DFT results

Calculations on an O atom (neighbours Ga at 1.87 Å (which has 4 O), Ga at 1.87 Å (4 O), Ga at 2.10 Å (4 O); 2.22 Å from the defect) at an O vacancy holding one H (charge -1; as H on metal; the missing O was bonded to 3 Ga; nearest metals Ga at 2.0 Å, Ga at 2.0 Å, Ga at 2.6 Å, Ga at 2.7 Å and Ga at 3.0 Å) in amorphous Ga<sub>2</sub>O<sub>3</sub> (a-Ga<sub>2</sub>O<sub>3</sub>) with r²SCAN (remark: such values missed their lab check; a learned potential made the glass; metals trap two of the electrons; the sign means little, as η is near 1) yield a ¹⁷O NMR quadrupolar coupling parameter C_Q of 5.34 MHz and an electric field gradient asymmetry parameter of 0.96.

Calculations on an O atom (bonded to 2 In and 1 Ga; 2.68 Å from the defect) at interstitial H (charge -1; as a hydroxyl; nearest metals In at 2.4 Å, Ga at 2.5 Å, In at 2.5 Å, In at 2.6 Å and Zn at 2.7 Å) in non-crystalline In–Ga–Zn oxide with [In]:[Ga]:[Zn] = 4:1:1 with LAK on r²SCAN geometries (remark: such values missed their lab check; a learned potential made the glass; it may ionize in a larger cell; metals trap two of the electrons, and in HSE06 such forms are almost never as stable as charge +1; includes a lasting rearrangement of the glass) yield a ¹⁷O NMR quadrupolar coupling parameter C_Q of 3.87 MHz.

Calculations on an O atom (bonded to 3 Ga; 3.06 Å from the defect) at an O vacancy (charge +2; the missing O was bonded to 3 Ga; nearest metals Ga at 1.9 Å, Ga at 2.2 Å, Ga at 2.8 Å, Ga at 3.0 Å and Ga at 3.3 Å) in amorphous In-Ga oxide (In:Ga = 1:5) with HSE06 on r²SCAN geometries (remark: such values missed their lab check; a learned potential made the glass; includes a lasting rearrangement of the glass) yield a ¹⁷O NMR quadrupolar coupling parameter C_Q of 5.10 MHz.

With r²SCAN, we obtain for an O atom (bonded to 2 In and 1 Ga; 2.60 Å from the defect) at an O vacancy holding two H (charge +2; as one H on metal and a hydroxyl; the missing O was bonded to 2 In and 2 Ga; nearest metals Ga at 1.9 Å, Ga at 2.4 Å, In at 2.5 Å, In at 3.0 Å and In at 3.4 Å) in non-crystalline In–Ga–Zn oxide with [In]:[Ga]:[Zn] = 2:3:1 (remark: such values missed their lab check; a learned potential made the glass) a ¹⁷O NMR quadrupolar coupling parameter C_Q of 6.23 MHz and an electric field gradient asymmetry parameter of 0.21.

With LAK on r²SCAN geometries, we obtain for an O atom (bonded to 2 In and 1 Ga at 1.80 to 2.11 Å) in In-Ga-O in the amorphous phase (In:Ga at. ratio 1:2) (no defects, quench #8) (remark: such values missed their lab check; a learned potential made the glass) a ¹⁷O NMR quadrupolar coupling parameter C_Q of 5.58 MHz.

Calculations on an O atom (bonded to 3 In and 1 Ga at 2.04 to 2.36 Å) in InGaZnO<sub>4</sub> quenched into the amorphous state at 3 K ps⁻¹ (no defects, quench #6) with r²SCAN with semicore states (remark: such values missed their lab check; a learned potential made the glass) yield a ¹⁷O NMR quadrupolar coupling parameter C_Q of 1.31 MHz.

Calculations on an O atom (bonded to 2 Ga and 1 Zn; 3.73 Å from the defect) at an O vacancy (charge 0; the missing O was bonded to 2 Ga and 1 Zn; nearest metals Ga at 1.5 Å, Ga at 1.7 Å, Zn at 2.5 Å, Ga at 3.5 Å and Ga at 3.8 Å) in Ga-Zn-O in the amorphous phase (Ga:Zn at. ratio 1:1) with LAK on r²SCAN geometries (remark: such values missed their lab check; a learned potential made the glass) yield a ¹⁷O NMR quadrupolar coupling parameter C_Q of 6.13 MHz.

Calculations on an O atom (bonded to 3 Ga; 3.85 Å from the defect) at an O vacancy (charge 0; the missing O was bonded to 2 Ga and 1 Zn; nearest metals Ga at 1.5 Å, Ga at 1.7 Å, Zn at 2.6 Å, Zn at 3.2 Å and Ga at 3.6 Å) in amorphous Ga-Zn oxide (Ga:Zn = 2:1) with HSE06 on r²SCAN geometries (remark: such values missed their lab check; a learned potential made the glass) yield a ¹⁷O NMR quadrupolar coupling parameter C_Q of 5.47 MHz.

Calculations on an O atom (of a hydroxyl; neighbours Zn at 1.99 Å (which has 4 O), In at 2.35 Å (6 O), Zn at 2.42 Å (5 O); H at 0.968 Å; 0.97 Å from the defect) at interstitial H (charge -1; as a hydroxyl; nearest metals Zn at 2.4 Å, Zn at 2.7 Å, Zn at 2.7 Å, In at 2.8 Å and In at 2.9 Å) in In-Zn-O in the amorphous phase (In:Zn at. ratio 1:3) with LAK on r²SCAN geometries (remark: such values missed their lab check; a learned potential made the glass; it may ionize in a larger cell; metals trap two of the electrons, and in HSE06 such forms are almost never as stable as charge +1; includes a lasting rearrangement of the glass) yield a ¹⁷O NMR quadrupolar coupling parameter C_Q of -7.55 MHz and an electric field gradient asymmetry parameter of 0.39.

With HSE06 on r²SCAN geometries, we obtain for an O atom (bonded to 2 Ga and 1 Zn; 3.12 Å from the defect) at an O vacancy (charge +2; the missing O was bonded to 1 Ga and 2 Zn; nearest metals Ga at 2.2 Å, Zn at 2.4 Å, Zn at 2.6 Å, Ga at 3.2 Å and Ga at 3.5 Å) in non-crystalline In–Ga–Zn oxide with [In]:[Ga]:[Zn] = 1:4:1 (remark: such values missed their lab check; a learned potential made the glass; includes a lasting rearrangement of the glass) a ¹⁷O NMR quadrupolar coupling parameter C_Q of 6.75 MHz.

Calculations on an O atom (bonded to 1 In and 3 Zn; 3.81 Å from the defect) at interstitial H (charge -1; as a hydroxyl; nearest metals Zn at 2.3 Å, Zn at 2.6 Å, In at 2.7 Å, In at 2.9 Å and In at 2.9 Å) in non-crystalline In–Ga–Zn oxide with [In]:[Ga]:[Zn] = 5:1:6 with LAK on r²SCAN geometries (remark: such values missed their lab check; a learned potential made the glass; it may ionize in a larger cell; metals trap two of the electrons, and in HSE06 such forms are almost never as stable as charge +1; includes a lasting rearrangement of the glass) yield a ¹⁷O NMR quadrupolar coupling parameter C_Q of -2.64 MHz.

Calculations on an O atom (bonded to 4 In; 2.79 Å from the defect) at an O vacancy holding one H (charge +1; as H on metal; the missing O was bonded to 2 In, 1 Ga and 1 Zn; nearest metals Zn at 2.0 Å, In at 2.2 Å, In at 2.3 Å, Ga at 2.5 Å and In at 3.3 Å) in non-crystalline In–Ga–Zn oxide with [In]:[Ga]:[Zn] = 1:2:1 with LAK on r²SCAN geometries (remark: such values missed their lab check; a learned potential made the glass) yield a ¹⁷O NMR quadrupolar coupling parameter C_Q of -1.63 MHz.

Calculations on an O atom (bonded to 2 In, 1 Ga and 1 Zn at 1.91 to 2.37 Å) in non-crystalline In–Ga–Zn oxide with [In]:[Ga]:[Zn] = 3:2:1 (no defects, quench #7) with LAK on r²SCAN geometries (remark: such values missed their lab check; a learned potential made the glass) yield a ¹⁷O NMR quadrupolar coupling parameter C_Q of -2.98 MHz.

With LAK on r²SCAN geometries, we obtain for an O atom (bonded to 1 In and 3 Zn; 2.72 Å from the defect) at interstitial H (charge -1; as H on metal; nearest metals Zn at 1.6 Å, In at 1.9 Å, Zn at 2.2 Å, Zn at 3.1 Å and In at 3.2 Å) in In-Zn-O in the amorphous phase (In:Zn at. ratio 1:5) (remark: such values missed their lab check; a learned potential made the glass; usually not the lowest form at this charge; includes a lasting rearrangement of the glass) a ¹⁷O NMR quadrupolar coupling parameter C_Q of 1.56 MHz.

With r²SCAN, we obtain for an O atom (bonded to 3 Ga; 3.07 Å from the defect) at an O vacancy (charge 0; the missing O was bonded to 2 Ga and 1 Zn; nearest metals Ga at 1.6 Å, Ga at 1.7 Å, Zn at 2.6 Å, Ga at 3.0 Å and Ga at 3.3 Å) in amorphous Ga-Zn oxide (Ga:Zn = 5:1) (remark: such values missed their lab check; a learned potential made the glass) a ¹⁷O NMR quadrupolar coupling parameter C_Q of 4.61 MHz and an electric field gradient asymmetry parameter of 0.52.

Calculations on an O atom (bonded to 4 Zn; 3.10 Å from the defect) at an O vacancy (charge +2; the missing O was bonded to 4 Zn; nearest metals Zn at 2.3 Å, Zn at 2.4 Å, Zn at 2.6 Å, Zn at 3.3 Å and Zn at 3.4 Å) in amorphous Ga-Zn oxide (Ga:Zn = 1:5) with r²SCAN (remark: such values missed their lab check; a learned potential made the glass) yield a ¹⁷O NMR quadrupolar coupling parameter C_Q of -1.29 MHz and an electric field gradient asymmetry parameter of 0.86.

Calculations on an O atom (bonded to 2 In and 2 Ga; 2.90 Å from the defect) at an O vacancy (charge +2; the missing O was bonded to 4 In; nearest metals In at 2.5 Å, In at 2.6 Å, In at 2.7 Å, In at 2.8 Å and Ga at 2.9 Å) in In-Ga-O in the amorphous phase (In:Ga at. ratio 3:1) with HSE06 on r²SCAN geometries (remark: such values missed their lab check; a learned potential made the glass) yield a ¹⁷O NMR quadrupolar coupling parameter C_Q of 2.81 MHz.

Calculations on an O atom (bonded to 4 Zn at 1.92 to 1.99 Å) in In-Zn-O in the amorphous phase (In:Zn at. ratio 2:1) (no defects, quench #3) with LAK on r²SCAN geometries (remark: such values missed their lab check; a learned potential made the glass; the sign means little, as η is near 1) yield a ¹⁷O NMR quadrupolar coupling parameter C_Q of 1.05 MHz.

With HSE06 on r²SCAN geometries, we obtain for an O atom (bonded to 3 In and 1 Zn; 3.09 Å from the defect) at an O vacancy holding one H (charge +1; as H on metal; the missing O was bonded to 2 In and 1 Zn; nearest metals Zn at 1.9 Å, In at 2.2 Å, In at 2.6 Å, Zn at 2.7 Å and In at 3.3 Å) in In-Zn-O in the amorphous phase (In:Zn at. ratio 5:1) (remark: such values missed their lab check; a learned potential made the glass; includes a lasting rearrangement of the glass) a ¹⁷O NMR quadrupolar coupling parameter C_Q of 4.11 MHz.

With HSE06 on r²SCAN geometries, we obtain for an O atom (bonded to 4 In; 3.35 Å from the defect) at interstitial H (charge -1; as a hydroxyl; nearest metals In at 2.5 Å, In at 2.6 Å, In at 2.8 Å, In at 2.8 Å and In at 3.0 Å) in amorphous In<sub>2</sub>O<sub>3</sub> (a-In<sub>2</sub>O<sub>3</sub>) (remark: such values missed their lab check; a learned potential made the glass; it may ionize in a larger cell; metals trap two of the electrons, and in HSE06 such forms are almost never as stable as charge +1; includes a lasting rearrangement of the glass) a ¹⁷O NMR quadrupolar coupling parameter C_Q of -2.84 MHz.

With r²SCAN with semicore states, we obtain for an O atom (bonded to 4 Zn at 1.95 to 2.06 Å) in non-crystalline In–Ga–Zn oxide with [In]:[Ga]:[Zn] = 1:3:6 (no defects, quench #6) (remark: such values missed their lab check; a learned potential made the glass) a ¹⁷O NMR quadrupolar coupling parameter C_Q of 2.55 MHz.

Calculations on an O atom (bonded to 1 In and 3 Zn; 3.07 Å from the defect) at an O vacancy with one H 2.9 Å away (charge -1; as H on metal; the missing O was bonded to 4 Zn; the metals nearest to the vacant site are Zn at 1.5 Å, Zn at 1.6 Å, Zn at 1.8 Å, Zn at 2.3 Å and Zn at 3.2 Å) in In-Zn-O in the amorphous phase (In:Zn at. ratio 1:2) with r²SCAN (remark: such values missed their lab check; a learned potential made the glass; it may ionize in a larger cell; metals trap two of the electrons, and in HSE06 such forms are almost never as stable as charge +1) yield a ¹⁷O NMR quadrupolar coupling parameter C_Q of -3.14 MHz and an electric field gradient asymmetry parameter of 0.26.

Calculations on an O atom (bonded to 1 In and 2 Ga; 2.96 Å from the defect) at an O vacancy holding one H (charge -1; as H on metal; the missing O was bonded to 1 In and 3 Zn; nearest metals In at 1.6 Å, Zn at 2.0 Å, Zn at 2.0 Å, Zn at 2.2 Å and Zn at 3.1 Å) in amorphous In-Ga-Zn oxide (In:Ga:Zn = 2:1:3) with LAK on r²SCAN geometries (remark: such values missed their lab check; a learned potential made the glass; it may ionize in a larger cell; metals trap two of the electrons, and in HSE06 such forms are almost never as stable as charge +1) yield a ¹⁷O NMR quadrupolar coupling parameter C_Q of 4.14 MHz.

With r²SCAN, we obtain for an O atom (bonded to 3 In and 1 Zn; 3.84 Å from the defect) at interstitial H (charge -1; as a hydroxyl; nearest metals Zn at 2.5 Å, Zn at 2.5 Å, In at 2.6 Å, In at 2.9 Å and In at 3.1 Å) in In-Zn-O in the amorphous phase (In:Zn at. ratio 1:1) (remark: such values missed their lab check; a learned potential made the glass; it may ionize in a larger cell; metals trap two of the electrons, and in HSE06 such forms are almost never as stable as charge +1; includes a lasting rearrangement of the glass; the sign means little, as η is near 1) a ¹⁷O NMR quadrupolar coupling parameter C_Q of 1.98 MHz and an electric field gradient asymmetry parameter of 0.94.